| formula | symmetry | system | measured | theory | remark | theoretical E$_{gap}$ [eV] |
|---|---|---|---|---|---|---|
| Ni3HgAl2 | P4/mmm | on the lattice of Ni3ZnAl2 | - | HSE06 | - | 0.00 |
| As$_{2}$Te$_{5}$ | C2/m | +2% biaxial strain in the (100) plane | - | rev-vdW-DF2 | - | 0.00 |
| Li7Cu | Fm-3m | - | - | HSE06 | - | 0.00 |
| SnPTe$_{3}$ | R-3 | - | - | mTASK | doubtful: so small a gap may close between the k-points | 0.09 |
| In4Al2P3As3 | P3m1 | - | - | r²SCAN0 | - | 2.30 |
| Pb$_{3}$MoO$_{6}$ | C2/m | - | - | HSE06 | - | 1.98 |
| Au$_{5}$InF$_{8}$ | C2/m | - | - | SOGGA | - | 0.67 |
| C5F2BrI2N | P21/c | on the lattice of C5H2BrI2N | - | HSE06+D3(BJ) | - | 3.54 |
| C14H4F6N4 | P-1 | - | - | HSE06+D3(BJ) | - | 3.45 |
| PbTiAs2O8 | C2/m | - | - | HSE06 | - | 3.91 |
| K$_{2}$NaZnF$_{6}$ | I4/m | - | - | r2SCAN | doubtful | 0.00 |
| MoCo$_{5}$ | Cmmm | on the lattice of FeCo5 | - | r2SCAN | - | 0.00 |
| Fe$_{6}$Co | R-3m | at 1.5 GPa | - | HSEsol | - | 0.00 |
| Co$_{6}$GaAl$_{5}$ | Cmmm | - | - | WC | - | 0.00 |
| NbSTe | Cm | at 1.5 GPa | - | rev-vdW-DF2 | - | 0.00 |
| Au$_{3}$Cu | Pm-3m | - | band gap = 0 eV (ordered L1_2, metallic, no gap) | HSE06 | - | 0.00 |
| beta-NaFeO2-type MgSiN$_{2}$ | - | at 2 GPa | MgSiN2 (Pna21) at ambient pressure: band gap = 5.6 eV (X-ray emission and absorption) | MN15 | - | 7.38 |
| Ga$_{3}$Al$_{2}$PSb$_{4}$ | R3m | -3.6% uniaxial strain along [11-20], other dimensions held | - | LDA | - | 0.00 |
| C48H20Cl4 | P-1 | at 2 GPa | - | LC-ωPBE | - | 6.37 |
| Cu$_{4}$Rh$_{2}$NiAl$_{7}$ | C2/m | on the lattice of Ru4Rh2NiAl7 | - | HSE06 | - | 0.00 |
| Ti$_{2}$N$_{2}$O | P-3m1 | - | - | HSE06 | - | 1.12 |
| Ga$_{2}$S$_{3}$ | Cm | +1.6% uniaxial strain along [001] | unstrained Ga2S3 (Cc): band gap = 3.2 eV | HSE06 | - | 2.60 |
| RbErS$_{2}$ | P6$_{3}$/mmc | - | - | HISS | - | 3.66 |
| Sn3Pb3S2Te4 | Pm | +0.5% uniaxial strain along [100] | - | LDA | doubtful: the gap is so narrow that the bands may be crossed or inverted | 0.04 |